First-principles data

gas-phase reaction Ge(NiPr2)4 → GeH(NiPr2)3 + iPrN=CMe2 by r²SCAN-D4//PBE0-D3(BJ) (remark: not checked against measurements) => heat of reaction at 298 K (ΔH, negative if exothermic) 1.0 kJ/mol
Cl on S's site in free-standing monolayer 1T-HfS2 by rev-vdW-DF2 (remark: depends on the cell's size; a lower bound, as the guest's own compounds aren't counted; not checked against measurements) => formation energy at q = 0 under hafnium-rich conditions with Cl2 gas as the chlorine source -2.70 eV, formation energy at q = 0 under sulfur-rich conditions with Cl2 gas as the chlorine source -0.35 eV
AlH2(acac) surface species on the (0001) facet of Ru, acac: acetylacetonate by detailed balance with unit sticking on optB88-vdW//rev-vdW-DF2 (remark: the same calculation in rev-vdW-DF2 missed its lab check on binding energies) => base-10 logarithm of the desorption rate constant in s⁻¹ at 200 °C -16.7, base-10 logarithm of the desorption rate constant in s⁻¹ at 300 °C -10.7, base-10 logarithm of the desorption rate constant in s⁻¹ at 400 °C -6.4
noncentrosymmetric orthorhombic Pca2₁ polymorph of Hf0.5Zr0.5O2, (001) film with εxx = εyy = 0% in the film plane, one Hf16Zr16O64 SQS supercell, homogeneous reversal via space group Pbcm, O atoms traversing the cation planes by r²SCAN+rVV10 (remark: not checked against measurements) => polarisation switching barrier 150.5 meV per formula unit, ½ΔP on switching, c-axis component 67.3 μC/cm2
[Cu(C2H4NO2)(H2O)](aq), distorted T-shaped, singlet, ligand bound by 1 amine N and 1 carboxyl O; ligand, in any protonation state: glycinate by ωB97M-V/SMD//B3LYP-D4 with no outer waters => Wiberg bond order of the Cu–N(amine) bond 0.24, Cu-O(carboxyl) bond order (Wiberg) 0.07, Wiberg bond index (WBI) of the Cu–water bond 0.18
monoclinic HfO2, point defect Ir(Hf), M_tot = 0 μ_B at q = +1, M_tot = 1 μ_B at q = 0 by r2SCAN (remark: the spin is unsure; this method missed its lab check) => ε(+/0) − Ev 1.09 eV, Ec − ε(+/0) 3.49 eV
cubic OsSi [Pm-3m, no. 221], Os randomly substituted for Si, concentration 12% on the silicon sublattice, 6.1 per 100 sites overall, frozen ions, orientationally averaged by LDA + Kubo-Greenwood on PBEsol geometries (remark: not checked against measurements; run without spin, though such a defect may be magnetic; spin-orbit coupling, which is left out, would probably raise it) => residual (zero-temperature) resistivity 153 μΩ-cm, residual resistivity per unit defect concentration 25 μΩ cm per % of sites
ZrO2-on-SiO2 dielectric stack on the (001) surface of silicon, Si atom (bonded to 4 O at 1.62 to 1.63 Å; 2.4 Å into the amorphous SiO2 from the Si/SiO2 interface at the channel's lower face) in a stack by HSE06 ΔSCF (remark: atoms' shifts narrowly missed their lab check; one small model of the interface; the frozen core made Si's shifts 12% too large in test molecules; includes this model's interface dipole) => ΔBE(Si 2p) vs. the mean in the Si interior 3.87 eV
the reaction N(CH3)2* → CH3NCH2* + H* on Al-terminated Al3Ti(110) by harmonic transition-state theory on RPBE//rev-vdW-DF2 => base-10 logarithm of the forward reaction rate constant in s⁻¹ at 200 °C -1.1, base-10 logarithm of the forward reaction rate constant in s⁻¹ at 300 °C 1.3, base-10 logarithm of the forward reaction rate constant in s⁻¹ at 400 °C 3.1, log10 of the reverse reaction rate per site in s⁻¹ at unit coverages and 300 °C 10.7
bare zinc-blende ZnS(110), surface S atom (bonded to 3 Zn; level with the surface's top heavy atom; one of 6 alike) by r²SCAN+rVV10 => smallest bond length d(S–Zn) 2.25 Å, longest S–Zn bond length 2.31 Å
Ti-doped zinc-blende Al0.75Sc0.25N (12.5% of cation sites) with 4.17% compensating cation vacancies, fully relaxed, single Al28Sc12Ti6N48 SQS by LDA (remark: not checked against measurements) => a 4.499 Å
the reaction TaCp(NH)(CO)* → TaCpN(CO)* + H* on N-terminated ε-TaN(10-11) by harmonic transition-state theory on optB88-vdW//rev-vdW-DF2 (remark: the same calculation in rev-vdW-DF2 missed its lab check on barriers) => base-10 logarithm of the forward reaction rate constant in s⁻¹ at 200 °C 1.5, base-10 logarithm of the forward reaction rate constant in s⁻¹ at 300 °C 3.6, base-10 logarithm of the forward reaction rate constant in s⁻¹ at 400 °C 5.0, log10 of the reverse reaction rate per site in s⁻¹ at unit coverages and 300 °C -0.3